DFT results

Calculations on Au4Ga8SiSr (P4mm, tetragonal) with r2SCAN meta-GGA yield a minimum gold–silicon bond distance d_min of 2.44 angstrom, a minimum gallium–silicon bond distance d_min of 2.59 angstrom, a minimum gold–gallium bond distance d_min of 2.63 angstrom and a minimum strontium–gold bond distance d_min of 3.33 angstrom.
Calculations on Pt5Cu5B2 (F-43m) with r2SCAN meta-GGA yield a minimum platinum–boron bond distance d_min of 2.16 angstrom and a NN Cu–Cu separation of 2.49 angstrom.
Calculations on ordered Mg0.5Hg0.5Se (P3m1, trigonal) with r²SCAN+rVV10 yield a minimum mercury–selenium bond distance d_min of 2.53 angstrom and a minimum magnesium–selenium bond distance d_min of 2.60 angstrom.
With r2SCAN meta-GGA, we obtain for C2LaMn (Amm2, orthorhombic) a NN C–C separation of 1.41 angstrom, a minimum manganese–carbon bond distance d_min of 2.03 angstrom and a minimum lanthanum–carbon bond distance d_min of 2.77 angstrom.
Calculations on C7H11NNiO8 (P-1, triclinic) with r²SCAN+U+rVV10 yield a minimum hydrogen–oxygen bond distance d_min of 0.97 angstrom, a minimum hydrogen–carbon bond distance d_min of 1.08 angstrom, a minimum carbon–oxygen bond distance d_min of 1.24 angstrom, a minimum nitrogen–carbon bond distance d_min of 1.33 angstrom, a NN C–C separation of 1.39 angstrom and a minimum nickel–oxygen bond distance d_min of 2.04 angstrom.
With r2SCAN meta-GGA, we obtain for Al2Co3W (P4/mmm, tetragonal) a minimum cobalt–aluminum bond distance d_min of 2.44 angstrom and a minimum tungsten–cobalt bond distance d_min of 2.61 angstrom.
With r²SCAN+U+rVV10, we obtain for BiBr5Mn (C2/c, monoclinic) a minimum manganese–bromine bond distance d_min of 2.51 angstrom and a minimum bismuth–bromine bond distance d_min of 2.85 angstrom.
Calculations on FrI3Ni (P63/mmc, hexagonal) with r²SCAN+U+rVV10 yield a minimum nickel–iodine bond distance d_min of 2.78 angstrom and a minimum francium–iodine bond distance d_min of 4.03 angstrom.